Computed values

* Nb$_{5}$Ge$_{3}$C [P6$_{3}$/mcm], (11-20)-oriented surface: r²SCAN surface formation energy 2.1 J/m2
* CaCuSn$_{3}$ [I4mm], (100)-oriented surface: r²SCAN work function Φ 3.9 eV
* Ga7AlO12 [P-1]: HSE theoretical band gap 4.4 eV
* Ag$_{3}$BiSe$_{3}$ [R3c]: r2SCAN+rVV10 total magnetic moment per atom 0.0 Bohr magnetons per atom
* ilmenite-type manganese titanate: r2SCANh E$_{f}$ -2.9 eV/atom; vs observed: formation enthalpy -1355.6 kJ/mol (298 K)
* BiScO$_{4}$ [P2/c], (101)-oriented surface: band alignment in G0W0 (on r2SCAN's bands) (remark: about 1.3 eV less on a face of like energy) IP (G0W0) 8.03 eV, G0W0 electron affinity 5.26 eV
* Fe$_{13}$Ge$_{3}$ [Pm-3m]: r²SCAN total magnetic moment per atom 2.1 Bohr magnetons per atom
* clinoenstatite-type magnesium metagermanate, (110)-oriented surface: band alignment (HSE06, as a correction to r2SCAN) ΔE$_{c}$ relative to InP (HSE06) 0.63 eV, hole barrier height Φ$_{h}$ from InP (HSE06) 2.61 eV, HSE06 limiting barrier height from InP at the most stable surface 0.63 eV
* Mg$_{3}$Ni$_{3}$MnO$_{8}$ [C2/m]: r2SCAN+U density 4.93 g/cm³, energy relative to competing phases 0 meV atom⁻¹
* MgCo$_{2}$B$_{2}$ [I4/mmm], without spin polarization: r²SCAN theoretical band gap 0.0 eV
* CaCu$_{2}$Al$_{5}$ [Immm]: r²SCAN current spin polarization (I$_{maj}$ − I$_{min}$)/(I$_{maj}$ + I$_{min}$) 0.00 %, ω$_{p}$,min over all directions 4.59 eV, ω$_{p}$ (maximum over directions) 6.18 eV, electron mean free path–resistivity product λρ_0 16.1 10⁻¹⁶ Ω m², ρ × λ (best axis) 12.0 10⁻¹⁶ Ω m², resistivity times electron mean free path along the axis where the product is largest 19.7 10⁻¹⁶ Ω m²
* inverse spinel magnesium gallate [Imma], (010)-oriented surface: r²SCAN surface formation energy 1.9 J/m2
* RbSm$_{2}$CuSe$_{4}$ [Cmcm], (131)-oriented surface: r²SCAN surface formation energy 0.5 J/m2
* In$_{31}$SnN$_{32}$ [Pm-3m]: r²SCAN average volume per atom 13 A^3/atom
* LuVO$_{3}$ perovskite: r²SCAN average volume per atom 11 A^3/atom
* Sb$_{2}$AsSe [R-3m], (0001)-oriented surface: r2SCAN+rVV10 work function Φ 4.7 eV